Within r²SCAN, Nb4V12BeSiB8 (112) (P4/mcc) is found to have a surface energy σ of 3.32 J/m^2.